DFT results

| formula | system | theory | remark | result |
|---|---|---|---|---|
| amorphous In-Ga-Zn oxide (In:Ga:Zn = 5:1:3) | O atom (bonded to 2 In and 1 Ga; 3.93 Å from the defect) at interstitial H (charge -1; as H on metal; nearest metals In at 1.8 Å, In at 2.0 Å, Zn at 2.5 Å, Zn at 2.7 Å and In at 2.9 Å) | DFT-r2SCAN | such values missed their lab check; a learned potential made the glass; usually not the lowest form at this charge | ¹⁷O quadrupole coupling constant (C_Q) 3.90 MHz; asymmetry parameter η of the electric field gradient tensor 0.28 |
| amorphous In-Ga-Zn oxide (In:Ga:Zn = 1:4:1) | O atom (bonded to 3 Ga at 1.89 to 1.90 Å), defect-free, quenched sample 5 | DFT-r2SCAN | such values missed their lab check; a learned potential made the glass | ¹⁷O quadrupole coupling constant (C_Q) 6.02 MHz; asymmetry parameter η of the electric field gradient tensor 0.27 |
| gallium zinc oxide (amorphous, 2 Ga per 1 Zn) | O atom (bonded to 2 Ga and 1 Zn at 1.83 to 1.90 Å), quenched, defect-free, sample ID 4 | HSE06 on r²SCAN geometries | such values missed their lab check; a learned potential made the glass | ¹⁷O quadrupole coupling constant (C_Q) 5.09 MHz |
| InGaZnO<sub>4</sub> in the amorphous phase | O atom (bonded to 2 Ga and 1 Zn; 3.20 Å from the defect) at an O vacancy with one H 2.2 Å away (charge -1; as H on metal; the missing O was bonded to 1 Ga and 2 Zn; the metals nearest to the vacant site are Zn at 1.6 Å, Ga at 1.7 Å, Zn at 1.7 Å, Zn at 2.7 Å and Zn at 3.3 Å) | DFT-r2SCAN | such values missed their lab check; a learned potential made the glass; it may ionize in a larger cell; metals trap two of the electrons, and in HSE06 such forms are almost never as stable as charge +1 | ¹⁷O quadrupole coupling constant (C_Q) 5.10 MHz; asymmetry parameter η of the electric field gradient tensor 0.55 |
| amorphous mixed oxide of indium, gallium and zinc in the atomic proportions 1:3:2 | O atom (bonded to 2 Ga and 2 Zn; to 1 Ga and 3 Zn without the defect; 1.65 Å from the defect) at an O vacancy with one H 3.9 Å away (charge -1; as H on metal; the missing O was bonded to 1 Ga and 3 Zn; the metals nearest to the vacant site are Ga at 1.6 Å, Zn at 1.6 Å, Ga at 2.0 Å, Ga at 3.2 Å and Ga at 3.3 Å) | HSE06 on r²SCAN geometries | such values missed their lab check; a learned potential made the glass; it may ionize in a larger cell; metals trap two of the electrons, and in HSE06 such forms are almost never as stable as charge +1; the sign means little, as η is near 1 | ¹⁷O quadrupole coupling constant (C_Q) 2.83 MHz |
| amorphous mixed oxide of indium, gallium and zinc in the atomic proportions 2:1:2 | O atom (bonded to 1 In and 3 Zn; 3.29 Å from the defect) at an O vacancy holding one H (charge +1; as H on metal; the missing O was bonded to 1 In, 1 Ga and 1 Zn; nearest metals Ga at 1.9 Å, Zn at 2.2 Å, Zn at 2.7 Å, In at 3.0 Å and Ga at 3.7 Å) | DFT-r2SCAN | such values missed their lab check; a learned potential made the glass | ¹⁷O quadrupole coupling constant (C_Q) -2.89 MHz; asymmetry parameter η of the electric field gradient tensor 0.33 |
| amorphous In-Ga oxide (In:Ga = 1:5) | O atom (bonded to 1 In and 2 Ga; 2.80 Å from the defect) at an O vacancy holding one H (charge +1; as H on metal; the missing O was bonded to 1 In and 2 Ga; nearest metals Ga at 1.7 Å, In at 2.2 Å, Ga at 2.8 Å, Ga at 3.0 Å and Ga at 3.3 Å) | HSE06 on r²SCAN geometries | such values missed their lab check; a learned potential made the glass; includes a lasting rearrangement of the glass | ¹⁷O quadrupole coupling constant (C_Q) 2.69 MHz |
| indium gallium oxide (amorphous, 1 In per 1 Ga) | O atom (bonded to 1 In and 2 Ga at 1.84 to 2.18 Å), quenched, defect-free, sample ID 6 | HSE06 on r²SCAN geometries | such values missed their lab check; a learned potential made the glass | ¹⁷O quadrupole coupling constant (C_Q) 4.26 MHz |
| amorphous mixed oxide of indium, gallium and zinc in the atomic proportions 3:2:1 | O atom (bonded to 4 In; to 3 In without the defect; 2.81 Å from the defect) at an O vacancy holding one H (charge -1; as H on metal; the missing O was bonded to 2 In, 1 Ga and 1 Zn; nearest metals Ga at 1.9 Å, Zn at 2.1 Å, In at 2.2 Å, In at 2.4 Å and In at 3.6 Å) | LAK on r²SCAN geometries | such values missed their lab check; a learned potential made the glass; it may ionize in a larger cell; metals trap two of the electrons, and in HSE06 such forms are almost never as stable as charge +1 | ¹⁷O quadrupole coupling constant (C_Q) 3.10 MHz |
| Ga<sub>2</sub>O<sub>3</sub> in the amorphous phase | O atom (bonded to 3 Ga; 3.08 Å from the defect) (the higher in coupling of 2 such) at an O vacancy holding one H (charge +1; as H on metal; the missing O was bonded to 3 Ga; nearest metals Ga at 1.6 Å, Ga at 2.8 Å, Ga at 3.0 Å, Ga at 3.1 Å and Ga at 3.3 Å) | DFT-r2SCAN | such values missed their lab check; a learned potential made the glass | ¹⁷O quadrupole coupling constant (C_Q) 6.51 MHz; asymmetry parameter η of the electric field gradient tensor 0.17 |
| indium gallium oxide (amorphous, 2 In per 1 Ga) | O atom (bonded to 1 In and 2 Ga; 2.73 Å from the defect) at an O vacancy holding one H (charge +1; as H on metal; the missing O was bonded to 1 In and 2 Ga; nearest metals Ga at 1.9 Å, Ga at 2.5 Å, In at 2.6 Å, In at 2.9 Å and Ga at 3.6 Å) | DFT-r2SCAN | such values missed their lab check; a learned potential made the glass | ¹⁷O quadrupole coupling constant (C_Q) 5.49 MHz; asymmetry parameter η of the electric field gradient tensor 0.16 |
| amorphous mixed oxide of indium, gallium and zinc in the atomic proportions 1:2:1 | O atom (bonded to 1 In, 1 Ga and 1 Zn; 2.78 Å from the defect) at an O vacancy (charge +2; the missing O was bonded to 2 Ga and 1 Zn; nearest metals Ga at 2.5 Å, Zn at 2.7 Å, Ga at 2.7 Å, Ga at 2.9 Å and Ga at 3.1 Å) | HSE06 on r²SCAN geometries | such values missed their lab check; a learned potential made the glass | ¹⁷O quadrupole coupling constant (C_Q) 4.61 MHz |
| gallium zinc oxide (amorphous, 1 Ga per 5 Zn) | O atom (bonded to 4 Zn; 3.28 Å from the defect) at an O vacancy (charge 0; the missing O was bonded to 2 Ga and 1 Zn; nearest metals Ga at 1.5 Å, Ga at 1.5 Å, Zn at 2.1 Å, Zn at 3.0 Å and Zn at 3.4 Å) | HSE06 on r²SCAN geometries | such values missed their lab check; a learned potential made the glass | ¹⁷O quadrupole coupling constant (C_Q) 2.33 MHz |
| indium zinc oxide (amorphous, 5 In per 1 Zn) | O atom (bonded to 3 In and 1 Zn; 3.41 Å from the defect) at an O vacancy with one H 2.1 Å away (charge -1; as H on metal; the missing O was bonded to 3 In; the metals nearest to the vacant site are In at 1.7 Å, In at 1.8 Å, In at 2.2 Å, In at 3.6 Å and In at 3.9 Å) | LAK on r²SCAN geometries | such values missed their lab check; a learned potential made the glass; the structure isn't a minimum in HSE06; metals trap two of the electrons, and in HSE06 such forms are almost never as stable as charge +1; the sign means little, as η is near 1 | ¹⁷O quadrupole coupling constant (C_Q) 3.10 MHz |
| amorphous In-Ga-Zn oxide (In:Ga:Zn = 2:3:1) | O atom (bonded to 1 In and 2 Ga at 1.84 to 2.20 Å), defect-free, quenched sample 8 | HSE06 on r²SCAN geometries | such values missed their lab check; a learned potential made the glass | ¹⁷O quadrupole coupling constant (C_Q) 6.36 MHz |
| In<sub>2</sub>O<sub>3</sub> in the amorphous phase | O atom (bonded to 4 In; 3.38 Å from the defect) at an O vacancy (charge +2; the missing O was bonded to 4 In; nearest metals In at 2.1 Å, In at 2.3 Å, In at 2.6 Å, In at 2.7 Å and In at 3.3 Å) | DFT-r2SCAN | such values missed their lab check; a learned potential made the glass; the sign means little, as η is near 1 | ¹⁷O quadrupole coupling constant (C_Q) -1.12 MHz; asymmetry parameter η of the electric field gradient tensor 0.98 |
| indium zinc oxide (amorphous, 2 In per 1 Zn) | O atom (bonded to 3 In; 2.56 Å from the defect) at an O vacancy holding one H (charge +1; as H on metal; the missing O was bonded to 4 In and 1 Zn; nearest metals Zn at 2.1 Å, In at 2.3 Å, In at 2.3 Å, In at 2.5 Å and In at 2.7 Å) | LAK on r²SCAN geometries | such values missed their lab check; a learned potential made the glass | ¹⁷O quadrupole coupling constant (C_Q) 4.94 MHz |
| gallium zinc oxide (amorphous, 1 Ga per 1 Zn) | O atom (bonded to 2 Ga and 1 Zn; 3.23 Å from the defect) at an O vacancy (charge 0; the missing O was bonded to 2 Ga and 1 Zn; nearest metals Zn at 1.5 Å, Ga at 1.6 Å, Ga at 2.5 Å, Zn at 3.0 Å and Ga at 3.3 Å) | LAK on r²SCAN geometries | such values missed their lab check; a learned potential made the glass | ¹⁷O quadrupole coupling constant (C_Q) 5.53 MHz |
| amorphous mixed oxide of indium, gallium and zinc in the atomic proportions 1:3:6 | O atom (bonded to 1 Ga and 3 Zn; 3.62 Å from the defect) at an O vacancy (charge +2; the missing O was bonded to 1 Ga and 3 Zn; nearest metals Zn at 2.3 Å, Zn at 2.5 Å, Zn at 2.6 Å, Ga at 2.8 Å and Zn at 3.2 Å) | DFT-r2SCAN | such values missed their lab check; a learned potential made the glass; includes a lasting rearrangement of the glass | ¹⁷O quadrupole coupling constant (C_Q) 1.83 MHz; asymmetry parameter η of the electric field gradient tensor 0.68 |
| amorphous In-Ga oxide (In:Ga = 3:1) | O atom (bonded to 4 In at 2.08 to 2.52 Å), defect-free, quenched sample 7 | DFT-r2SCAN | such values missed their lab check; a learned potential made the glass | ¹⁷O quadrupole coupling constant (C_Q) 3.38 MHz; asymmetry parameter η of the electric field gradient tensor 0.72 |
| amorphous mixed oxide of indium, gallium and zinc in the atomic proportions 10:1:1 | O atom (bonded to 3 In; to 3 In and 1 Ga without the defect; 2.55 Å from the defect) at interstitial H (charge +1; as a hydroxyl; nearest metals Ga at 2.4 Å, In at 2.6 Å, In at 2.8 Å, In at 2.9 Å and Zn at 3.2 Å) | DFT-r2SCAN | such values missed their lab check; a learned potential made the glass; includes a lasting rearrangement of the glass | ¹⁷O quadrupole coupling constant (C_Q) 4.76 MHz; asymmetry parameter η of the electric field gradient tensor 0.45 |
| amorphous In-Ga-Zn oxide (In:Ga:Zn = 2:1:3) | O atom (bonded to 3 In; 3.41 Å from the defect) at an O vacancy holding one H (charge -1; as H on metal; the missing O was bonded to 2 In and 2 Zn; nearest metals Zn at 1.8 Å, Zn at 1.9 Å, In at 2.4 Å, In at 3.1 Å and Zn at 3.5 Å) | LAK on r²SCAN geometries | such values missed their lab check; a learned potential made the glass; the structure isn't a minimum in HSE06; it may ionize in a larger cell; metals trap two of the electrons, and in HSE06 such forms are almost never as stable as charge +1 | ¹⁷O quadrupole coupling constant (C_Q) 4.13 MHz |
| indium zinc oxide (amorphous, 1 In per 5 Zn) | O atom (bonded to 4 Zn; 3.01 Å from the defect) at interstitial H (charge -1; as H on metal; nearest metals Zn at 1.6 Å, Zn at 1.7 Å, Zn at 2.9 Å, Zn at 3.2 Å and Zn at 3.2 Å) | DFT-r2SCAN | such values missed their lab check; a learned potential made the glass; usually not the lowest form at this charge; includes a lasting rearrangement of the glass | ¹⁷O quadrupole coupling constant (C_Q) 1.52 MHz; asymmetry parameter η of the electric field gradient tensor 0.86 |
| indium zinc oxide (amorphous, 1 In per 1 Zn) | O atom (bonded to 4 In; 3.91 Å from the defect) at an O vacancy (charge +2; the missing O was bonded to 2 In and 2 Zn; nearest metals In at 2.1 Å, In at 2.2 Å, Zn at 2.4 Å, Zn at 2.7 Å and Zn at 3.3 Å) | LAK on r²SCAN geometries | such values missed their lab check; a learned potential made the glass; the sign means little, as η is near 1 | ¹⁷O quadrupole coupling constant (C_Q) -1.79 MHz |
| gallium zinc oxide (amorphous, 1 Ga per 2 Zn) | O atom (bonded to 4 Zn at 1.87 to 2.32 Å), quenched, defect-free, sample ID 6 | HSE06 on r²SCAN geometries | such values missed their lab check; a learned potential made the glass | ¹⁷O quadrupole coupling constant (C_Q) 3.95 MHz |
| amorphous In-Ga oxide (In:Ga = 1:2) | O atom (bonded to 3 Ga; 3.51 Å from the defect) at interstitial H (charge -1; as a hydroxyl; nearest metals Ga at 2.4 Å, In at 2.6 Å, Ga at 2.7 Å, Ga at 2.8 Å and Ga at 3.1 Å) | HSE06 on r²SCAN geometries | such values missed their lab check; a learned potential made the glass; metals trap two of the electrons, and in HSE06 such forms are almost never as stable as charge +1; includes a lasting rearrangement of the glass | ¹⁷O quadrupole coupling constant (C_Q) 5.96 MHz |
| indium zinc oxide (amorphous, 1 In per 3 Zn) | O atom (bonded to 2 In and 2 Zn; 3.39 Å from the defect) at an O vacancy (charge 0; the missing O was bonded to 2 In and 2 Zn; nearest metals In at 1.5 Å, In at 2.0 Å, Zn at 2.5 Å, Zn at 2.9 Å and Zn at 3.0 Å) | LAK on r²SCAN geometries | such values missed their lab check; a learned potential made the glass; includes a lasting rearrangement of the glass | ¹⁷O quadrupole coupling constant (C_Q) 4.15 MHz |
| amorphous mixed oxide of indium, gallium and zinc in the atomic proportions 4:1:1 | O atom (bonded to 4 In at 2.11 to 2.31 Å), quenched, defect-free, sample ID 6 | DFT-r2SCAN | such values missed their lab check; a learned potential made the glass | ¹⁷O quadrupole coupling constant (C_Q) 2.22 MHz; asymmetry parameter η of the electric field gradient tensor 0.78 |
| amorphous Ga-Zn oxide (Ga:Zn = 5:1) | O atom (bonded to 3 Ga; 3.05 Å from the defect) at an O vacancy holding two H (charge +2; as one H on metal and a hydroxyl; the missing O was bonded to 2 Ga and 1 Zn; nearest metals Ga at 1.8 Å, Ga at 2.1 Å, Zn at 2.5 Å, Ga at 2.9 Å and Ga at 3.1 Å) | LAK on r²SCAN geometries | such values missed their lab check; a learned potential made the glass | ¹⁷O quadrupole coupling constant (C_Q) 5.81 MHz |